| crystal | symmetry | theory | average volume per atom [Å³/atom] |
|---|---|---|---|
| In$_4$P$_2$AsSb | P3m1, No. 156 | r2SCAN | 29 |